Simulation summary

| crystal | space group | case | functional | remark | result |
|---|---|---|---|---|---|
| amorphous silicon oxycarbide with 9% C and no H (modelled as Si42C10O64) | - | reaction Si-O + NH3 → Si-NH2 + H-O of one molecule with one Si-O bond, mean over 3 typical bonds | PBE0-D3(BJ) on r2SCAN+rVV10 geometries | the same calculation in r2SCAN+rVV10 missed its lab check on reaction energies; the glass is a bond-switching model; at some sites the attacked bond doesn't fully break | Δ_rE relative to the infinitely separated molecule and glass, negative if exoergic 0.87 eV |
| amorphous InGaZnO4 quenched at 270 K/ps | - | In atom (bonded to 4 O; 3.87 Å from the defect) at an O vacancy holding one H (charge -1; as H on metal; the missing O was bonded to 2 In and 1 Ga; nearest metals Zn at 1.7 Å, In at 2.0 Å, In at 2.5 Å, Zn at 3.0 Å and Ga at 3.5 Å) | r²SCAN | such values missed their lab check, which had only other elements; a learned potential made the glass; it may ionize in a larger cell; metals trap two of the electrons, and in HSE06 such forms are almost never as stable as charge +1 | ¹¹⁵In quadrupolar coupling constant C_Q 192 MHz; EFG asymmetry parameter η 0.36 |
| gaseous Ir(PF3)2 | - | name: bis(trifluorophosphine)iridium | ωB97M-V without VV10//ωB97X-D3(BJ) | - | permanent dipole moment 2.69 D |
| cubic carbon | Fd-3m | F interstitial, charge +1, no free-carrier scattering, 1e20 defects/cm³ | HSE06 (partly with r2SCAN force constants) + T-matrix and Boltzmann transport | the same calculation in r2SCAN missed its lab check on dopants that give free carriers; from a small supercell, whose images affect the defect strongly; rough, as an atom is too loosely held to be harmonic | reduction in lattice thermal conductivity at 300 K 60 %; defect contribution to the thermal resistivity at 300 K 0.57 m K/kW |
| hydroxylated (101) surface of α-cristobalite SiO2, 4.9 OH nm⁻², all single silanols | - | reaction O-H* + SiH3(NSi2H6) → O-SiH3* + disilazane (first ligand exchange), 1.63 nm² cell | HSE06-D3(BJ)//r2SCAN+rVV10 | r2SCAN+rVV10 missed its lab check on barriers | activation barrier relative to the adsorbed state 0.87 eV; apparent barrier referenced to separated reactants 0.22 eV; E_b,rev referenced to the adsorbed products 1.26 eV; overall reaction barrier, maximum energy rise from any state to a subsequent state, including product desorption 0.87 eV |
| gas-phase reaction Cu(hfac)(C2H4) → Cu(hfac) + C2H4 | - | hfac: hexafluoroacetylacetonato | a collision-limit estimate on ωB97M-V//PBE0-D3(BJ) | not checked against measurements | log10(k∞,max/s⁻¹) at 200 °C 1.6; log10(k∞,max/s⁻¹) at 300 °C 4.5; log10(k∞,max/s⁻¹) at 400 °C 6.6 |
| amorphous mixed oxide of indium, gallium and zinc in the atomic proportions 1:3:6 | - | Zn atom (bonded to 4 O; 3.28 Å from the defect) at an O vacancy holding one H (charge -1; as H on metal; the missing O was bonded to 2 Ga and 2 Zn; nearest metals Ga at 1.3 Å, Zn at 1.8 Å, Zn at 2.0 Å, Zn at 3.1 Å and Ga at 3.6 Å) | r²SCAN | such values missed their lab check; a learned potential made the glass; metals trap two of the electrons, and in HSE06 such forms are almost never as stable as charge +1; includes a lasting rearrangement of the glass | nuclear quadrupole coupling constant C_Q of ⁶⁷Zn 10.3 MHz; EFG asymmetry parameter η 0.38 |
| the transition state in the aqueous cleavage of the Si-N bond of Si(OH)2-NH in the ring Si(OH)2NH(SiH2NH) (a cluster model of silicon nitride) by HF | - | 3 further explicit waters, etchant at 1 mol/L, direct path with no adduct; at this point: Si-F forms and Si-N breaks | ωB97M-V/SMD//B3LYP-D4 | - | Si-N WBO (bond to leaving group) 0.53; net atomic charge of the silicon centre from intrinsic atomic orbitals 1.85 e; IAO charge q(N) of the leaving atom -0.96 e; Si-F Wiberg bond order (forming bond) 0.17 |
| calcium- and tantalum-doped TiO2 anatase (1 Ca and 2 Ta in place of titanium in 8 formula units) | - | lowest arrangement found, stress-free, space group P1, the ideal anatase cell's axes a ≤ b | r2SCAN+rVV10 | not checked against measurements; includes local shifts around the defects | average polar displacement of Ti along a 0.010 Å; average polar displacement of Ti along b 0.029 Å; mean polar off-centring of titanium along the c axis 0.079 Å |
| Mn at the Σ5 (210)[001] symmetric tilt grain boundary in fcc Rh | - | substituting for Rh, 3.1 solute atoms per nm² | r²SCAN | - | shortest Mn–Rh interatomic distance 2.79 Å; Q_Bader of solute Mn 0.91 e; grain boundary expansion relative to the clean boundary, measured along the boundary normal 0.03 Å; manganese solute magnetic moment 4.07 μB |
| gallium nitride | - | As dopant on a N site, net spin 1 μB at charge +1 and 0 μB at charge 0 | HSE06 + one-dimensional multiphonon theory | near or past the s-wave limit, so it only shows fast capture; such values missed their lab check badly, and real capture can be far faster | hole capture cross-section σ_p at 300 K via direct multiphonon emission, defect charge q = 0 before capture 6.3e-14 cm²; hole capture cross-section σ_p at 150 K via direct multiphonon emission, defect charge q = 0 before capture 9.4e-14 cm²; hole capture cross-section σ_p at 450 K via direct multiphonon emission, defect charge q = 0 before capture 4.7e-14 cm²; hole trapping coefficient at 300 K via direct multiphonon emission, trap charge state 0 prior to capture 6.3e-07 cm³/s; activation energy of the hole capture cross section near 300 K for charge state 0 -0.02 eV |
| cubic rhodium aluminide | Pm-3m | randomly located carbon interstitial defects (C_i), 6.1 per 100 lattice sites, atoms at rest, averaged over directions | PBEsol + Kubo-Greenwood | not checked against measurements; a cell changed shape, which a film might not allow | ρ_res 85.3 micro-ohm cm; specific residual resistivity of the defects ρ_0/c 14 μΩ cm per % of sites |